{"compound": "amorphous In-Ga-Zn oxide (In:Ga:Zn = 5:1:6)", "system": "In atom (bonded to 4 O; to 5 O without the defect; 2.36 Å from the defect) at an O vacancy holding one H (charge +1; as H on metal; the missing O was bonded to 3 In and 1 Ga; nearest metals Ga at 1.7 Å, In at 2.4 Å, In at 2.4 Å, In at 2.8 Å and Zn at 3.5 Å)", "method": "HSE06 on r2SCAN geometries", "remark": "such values missed their lab check, which had only other elements; a learned potential made the glass", "quadrupole coupling C_Q of ¹¹⁵In [MHz]": 280}
{"compound": "SiI3-elimination step cyclo[C(CH3)(SiI3)CHCHCHCH]* → (MeCp)* + SiI3* on an Si-terminated HfSi(210) slab (cell axes ordered b < c < a)", "method": "RPBE//rev-vdW-DF2", "remark": "not checked against measurements; an adsorbate has partly split", "reaction energy (each species adsorbed separately) [eV]": -2.12}
{"compound": "a Si dangling bond (backed by three N) with As in place of the Si near the interface of Si3N4 on the polar faces of GaN", "system": "1.0 Å into the amorphous Si3N4 from interface 2, the N face, (000-1), of GaN against Si3N4", "method": "HISS", "remark": "one site in one model; a metastable level in HSE06; the same calculation in HSE06 missed its lab check", "transition level above valence band of GaN (0/-1) [eV]": 3.70}
{"compound": "H-covered Si(110) with one adatom bound to each topmost Si", "system": "etch step (*Si)SiH3 + *Si-H → *Si-*Si + SiH4(g) (SiH4 leaving, with a neighbour's H; once the site has reacted with 2 H2), 1.25 nm² cell", "method": "HSE06-D3(BJ)//r2SCAN+rVV10", "remark": "not checked against measurements; may include the relief of strain in an etched pit", "reaction energy (to the adsorbed products, before desorption) [eV]": 0.11}
{"compound": "the reaction CH3CH* → CH3C* + H* on Al/Cu-terminated θ-CuAl2(101)", "method": "rev-vdW-DF2", "C-H distance in the transition state (breaking bond) [Å]": 1.74, "magnitude of the transition state's imaginary frequency (rigid slab) [cm-1]": 959, "net Bader charge on the adsorbate in the transition state [e]": -1.52, "zero-point correction to the forward barrier [eV]": -0.12}
{"compound": "centrosymmetric tetragonal P42/nmc HfO2 with Se on 1.56% of the anion positions", "system": "stress-free, Hf32O63Se cell", "method": "r2SCAN meta-GGA", "remark": "the same calculation in r2SCAN+rVV10 missed its lab check; the tetragonal cell is distorted, and is tetragonal only on average; the cell is held, and may deform if free", "mean static permittivity (at fixed strain)": 27.5, "lowest principal static permittivity (at fixed strain)": 16.3, "middle principal static permittivity (at fixed strain)": 26.6, "highest principal static permittivity (at fixed strain)": 39.8}
{"compound": "reaction SiCl* → Cl* + Si* on Si-terminated NbSi2(10-12) precovered with 3.9 N per nm²", "system": "1.53 nm² cell", "method": "harmonic transition-state theory on r2SCAN+rVV10//rev-vdW-DF2", "remark": "the same calculation in rev-vdW-DF2 missed its lab check on clean surfaces' barriers; the surface itself rearranges; the layer rearranges into a lower form than its reference; the layer has a lower arrangement that the search missed; the search may have missed a lower arrangement of the layer", "log10 of the backward rate constant in s⁻¹ (300 °C, per site at unit coverages)": 8.3}
{"compound": "amorphous Ga-Zn oxide (Ga:Zn = 2:1)", "system": "O atom (neighbours Ga at 1.83 Å (which has 4 O), Zn at 1.86 Å (4 O), Zn at 1.95 Å (4 O)), defect-free, quenched sample 6, 1 eV broadening, energy scale calibrated to ZnO's measured peak", "method": "r2SCAN with half a core hole", "remark": "such values missed their lab check; a learned potential made the glass", "onset of the O K-edge absorption (where the cross-section reaches 0.25 Mb) [eV]": 532.12, "centroid of the O K-edge absorption (over 528 to 548 eV) [eV]": 539.27, "peak energy of the O K-edge absorption (1st of 2 peaks) [eV]": 535.8, "peak energy of the O K-edge absorption (2nd of 2 peaks) [eV]": 538.5}
{"compound": "amorphous In-Ga oxide (In:Ga = 2:1)", "system": "O atom (bonded to 2 In and 2 Ga; 3.54 Å from the defect) at interstitial H (charge -1; as H on metal; nearest metals In at 1.8 Å, In at 2.0 Å, In at 2.1 Å, Ga at 3.2 Å and In at 3.5 Å)", "method": "HSE06 on r2SCAN geometries", "remark": "such values missed their lab check; a learned potential made the glass; usually not the lowest form at this charge", "quadrupole coupling C_Q of ¹⁷O [MHz]": 3.30}
{"compound": "amorphous multicomponent oxide with In, Ga and Zn cations in a mole ratio of 1:1:4", "system": "O atom (bonded to 1 Ga and 3 Zn; 3.09 Å from the defect) at an O vacancy holding two H (charge +2; as one H on metal and a hydroxyl; the missing O was bonded to 1 In, 1 Ga and 2 Zn; nearest metals Ga at 1.9 Å, Zn at 2.0 Å, In at 2.6 Å, Ga at 3.3 Å and Zn at 3.5 Å)", "method": "r2SCAN meta-GGA", "remark": "not checked against measurements; a learned potential made the glass; the structure isn't a minimum in HSE06; without the cell's charged background, about 0.2 eV higher per unit of positive charge; with the core hole its sign may differ", "initial-state O 1s binding-energy shift (relative to its element's mean in the defect-free film) [eV]": 0.73, "initial-state O 1s binding-energy shift (relative to the same atom without the defect) [eV]": 0.41}
{"compound": "the gas-phase protolysis GeH(NH2)3 + NH3 → Ge(NH2)4 + H2", "method": "PW6B95-D3(BJ)//ωB97X-D3(BJ)", "remark": "the same calculation in ωB97M-V missed its lab check on activation energies", "activation enthalpy at 298 K (from separated reactants, singlet path) [kJ/mol]": 155.8}
{"compound": "4H-carborundum", "system": "complex of a H interstitial and the C vacancy, on the quasi-cubic site of C, net spin 0 μB at charge +1 and 1 μB at charge 0", "method": "r2SCAN meta-GGA", "remark": "such energies were too low in their lab check", "vertical emission energy if radiative (electron capture at charge +1) [eV]": 0.66, "vertical photoionization energy (electron release from charge 0) [eV]": 1.50, "vertical emission energy if radiative (hole capture at charge 0) [eV]": 1.11, "vertical photoionization energy (hole release from charge +1) [eV]": 1.95}
{"compound": "the aqueous cleavage of the Si-Cl bond of Si(SiH3)3-Cl (a cluster model of silicon after a halogen's etch) by HF2⁻", "system": "4 further explicit waters, etchant at 1 mol/L, associative path", "method": "B3LYP-D4/C-PCM", "remark": "this method missed its lab check; rough, as its top isn't a saddle", "Gibbs energy rise at 25 °C (between the two points that set ωB97M-V's barrier) [kJ/mol]": 34.8}
{"compound": "iridium", "space_group": "Fm-3m", "system": "(111) cleavage with F occupying interstitial sites on the fracture plane, 3.91 F per nm² or 1 per 4 primitive cells of the plane, neutral cell, cut between atomic planes 2.22 Å apart, with F on the relaxed surface after cleaving", "method": "r2SCAN meta-GGA", "remark": "r2SCAN probably overstates the clean faces' magnetism", "work function (of the face with F) [eV]": 6.86}
{"compound": "adsorbed Al(C2H5)2I splitting into adsorbed Al(C2H5)I and C2H5 on the η2-CuAl(001) slab (Al/Cu-terminated, axes b < c < a)", "method": "rev-vdW-DF2", "remark": "this method puts whole depositions too far uphill", "reaction energy (each species adsorbed separately) [eV]": -0.16}
{"compound": "amorphous In-Zn-O with In:Zn = 5:1", "system": "O atom (bonded to 3 In at 2.06 to 2.20 Å), defect-free, quenched sample 3", "method": "LAK on r2SCAN geometries", "remark": "such values missed their lab check; a learned potential made the glass", "quadrupole coupling C_Q of ¹⁷O [MHz]": 3.64}
{"compound": "MgZnO2 (Pmc21) with 6.25% of the Mg sites occupied by Ga (1.3×10²¹ cm⁻³)", "system": "ordered alloy, periodic array of neutral dopants, at the undoped r2SCAN lattice, no spin-orbit coupling", "method": "r2SCAN meta-GGA", "remark": "the same calculation in HSE06 missed its lab check", "calculated change in the band gap on doping (between the host-like band edges) [eV]": -0.131}
{"compound": "rutile SnO2", "space_group": "P42/mnm", "system": "Al on Sn's site next to Sb on Sn's site, charge +1, spin 1/2, about C1 symmetry, nucleus: Sn with 6 O at 2.06 to 2.10 Å, 4.85 Å from the atom with the most spin", "method": "PBEsol on HSE06 geometries", "net spin on the atom (in its Voronoi cell) [electrons]": 0.000}
{"compound": "grain-boundary diffusion of H along the (20-21)[1-210] symmetric tilt boundary of hcp Ru", "method": "r2SCAN meta-GGA", "remark": "this method missed its lab check", "energy of the substitutional H above the most stable state of H there [eV]": 1.59, "energy of the interstitial H above the most stable state of H there [eV]": 0.00}
{"compound": "the aqueous cleavage of the Si-O bond of Si(OH)3-OGe(OH)3 (a cluster model of SiGe's oxide) by HO2⁻ (keeping its O-O bond)", "system": "3 further explicit waters, etchant at 1 mol/L, associative path", "method": "LC-ωPBE-D3(BJ)/SMD//B3LYP-D4", "remark": "this method missed its lab check", "Gibbs energy barrier at 25 °C (largest rise from the reactants or any minimum reached first) [kJ/mol]": 57.5, "log10 of the Eyring rate per bond in s⁻¹ (25 °C, 1 mol/L of etchant)": 2.7}
{"compound": "aqueous acid etch step on an oxidized Ta nitride surface (cluster TaO(OH)2-NHTaO(OH)2, Ta-N bond hydrolyzed with H3O⁺)", "system": "3 further explicit waters, etchant at 1 mol/L, hydrolysis", "method": "ωB97M-V/SMD//B3LYP-D4", "remark": "this method missed its lab check; the metal has fewer neighbors than in many solids, so may react far more easily than its film; the metal may hold too few waters; ωB97M-V's barriers on metals are below measured ones; forms with a further bridge, which can be much lower, were left out", "Gibbs energy barrier at 25 °C (largest rise from the reactants or any minimum reached first) [kJ/mol]": 48.8, "log10 of the Eyring rate per bond in s⁻¹ (25 °C, 1 mol/L of etchant)": 4.2}
{"compound": "zinc-blende SiGe", "space_group": "F-43m", "system": "Cd on Si's site, an ordered alloy, net spin 1 μB at charge -1 and 0 μB at charge -2", "method": "r2SCAN meta-GGA", "remark": "less sure for a partly filled level; such barriers missed their lab check, and real ones can be far lower", "classical capture barrier from the configuration-coordinate curves (electron capture at charge -1) [eV]": 0.25}
{"compound": "polar orthorhombic Hf0.5Zr0.5O2 (space group 29) with cation-site Sc at 12.5% and compensating O vacancies on 3.12% of the O sublattice", "system": "(001) film at +2% biaxial strain, one quasi-random Hf14Zr14Sc4O62 cell, uniform polarization reversal with oxygen crossing the cation planes, through Pbcm", "method": "r2SCAN+rVV10", "volume per cation site (at the transition state) [Å³]": 33.63, "calculated band gap (at the transition state) [eV]": 3.65}
{"compound": "supported Pt_2 cluster on bare InP(110)", "system": "lowest form found, including any reaction with the surface", "method": "DFT (PBEsol)", "remark": "the same calculation in r2SCAN+rVV10 missed its lab check; an atom lies within the surface; may include a change of the surface itself; it reacts with the surface, and a lower structure may well be missing", "binding energy per atom against isolated adatoms (positive if bound) [eV]": 0.05}
{"compound": "gaseous Li(Me-amd)", "system": "name: (N,N'-dimethylacetamidinato)lithium", "method": "G0W0@ωB97X-D3(BJ)//ωB97X-D3(BJ)", "remark": "not checked against measurements", "binding energy of occupied level 8 (counted from the highest, with levels of like energy grouped) [eV]": 14.0, "binding energy of occupied level 9 (counted from the highest, with levels of like energy grouped) [eV]": 14.9, "binding energy of occupied level 10 (counted from the highest, with levels of like energy grouped) [eV]": 15.2, "binding energy of occupied level 11 (counted from the highest, with levels of like energy grouped) [eV]": 15.6, "binding energy of occupied level 12 (counted from the highest, with levels of like energy grouped) [eV]": 16.4, "binding energy of occupied level 13 (counted from the highest, with levels of like energy grouped) [eV]": 20.5}
{"compound": "the reaction CH3CCCCH2* → CH3CC* + CH2C* on Al/Rh-terminated RhAl(110) precovered with 15.8 Al per nm²", "system": "1.01 nm² cell", "method": "r2SCAN+rVV10//rev-vdW-DF2", "remark": "the same calculation in rev-vdW-DF2 missed its lab check on clean surfaces' barriers; the surface itself rearranges; the clean surface was searched harder than the layer; only an estimate, as no saddle converged", "energy of the transition state less that on the clean surface, both relative to the gas [eV]": 0.20}
{"compound": "reaction Rh(acac)(cod)* → Rh(CH3C(O)CHC(CH2)O)(cod)* + H* on Rh(211) precovered with 7.9 O per nm²", "system": "1.78 nm² cell, acac: acetylacetonate, cod: 1,5-cyclooctadiene", "method": "r2SCAN+rVV10//rev-vdW-DF2", "remark": "the same calculation in rev-vdW-DF2 missed its lab check on clean surfaces' barriers; the clean surface was searched harder than the layer; the slab's lower magnetic state isn't used; it binds differently on the clean surface", "energy of the transition state less that on the clean surface, both relative to the gas [eV]": 3.25}
{"compound": "perovskite BaTiO3 with 6 Ca for Ba and 6 Hf for Ti in 8 formula units", "system": "one quasi-random cell, stress-free", "method": "DFT (PBEsol)", "remark": "not checked against measurements; the perovskite cell's tilts and polarity may come from its cation order", "energy relative to 0.25 perovskite BaTiO3 + 0.75 perovskite CaHfO3 [meV per formula unit]": 135.4}
{"compound": "germanium vacancy close to the Ge(001)/HfO2 interface", "system": "3.2 Å into the Ge from interface 1, the upper (001) face of Ge against HfO2, at a site bonded to 4 Ge", "method": "HSE06 hybrid DFT", "remark": "one site in one model; one charge is only metastable; includes a wider rearrangement of the stack; not converged with the cell's size; this method missed its lab check", "vertical level above valence band of Ge (charge -2 to -1) [eV]": 0.62, "relaxation energy after the vertical transition (charge -2 to -1) [eV]": 0.14, "mass-weighted displacement ΔQ between the charge states (-1/-2) [amu^½ Å]": 3.3}
{"compound": "gaseous GeCl3Br", "system": "name: bromotrichlorogermane", "method": "binary-encounter-Bethe (BEB) theory on G0W0 levels//ωB97X-D3(BJ)", "remark": "not checked against measurements", "electron-impact ionization rate coefficient (Maxwellian electrons, kT = 2 eV) [m³/s]": 2.8e-16, "electron-impact ionization rate coefficient (Maxwellian electrons, kT = 3 eV) [m³/s]": 2.9e-15, "electron-impact ionization rate coefficient (Maxwellian electrons, kT = 5 eV) [m³/s]": 2.2e-14, "electron-impact ionization rate coefficient (Maxwellian electrons, kT = 10 eV) [m³/s]": 1.2e-13}
{"compound": "Si-O bond scission in SiF3-OHf(OH)3 (Hf silicate cluster model) by aqueous F⁻", "system": "3 further explicit waters, etchant at 1 mol/L, associative path", "method": "r2SCAN-D4/SMD//B3LYP-D4", "remark": "this method missed its lab check; includes the metal's uptake of water; the metal may hold too few waters; forms with a further bridge, which can be much lower, were left out", "Gibbs energy of the third intermediate relative to the separated reactants (adduct, 25 °C) [kJ/mol]": -64.6, "Gibbs energy of the fourth transition state relative to the separated reactants (Si-O breaks, 25 °C) [kJ/mol]": -27.6, "Gibbs energy of the product complex relative to the separated reactants (25 °C) [kJ/mol]": -47.6}
{"compound": "third saddle point along the reaction path for Si–O bond rupture by HF in water-solvated SiF3-OSi(OH)3 (cluster model for SiO2)", "system": "4 further explicit waters, etchant at 1 mol/L, associative path; at this point: H transfer", "method": "B3LYP-D4/C-PCM", "Si-O distance (bond to the leaving group) [Å]": 1.852, "magnitude of the imaginary frequency [cm-1]": 441}